DFT results

Task: estimate the GW (G0W0@PBE) result for marcasite-type FeSe2 in Pnnm (-1.5% uniaxial strain along [001]) (remark: doubtful).
Answer: calculated lowest direct bandgap 0.770 eV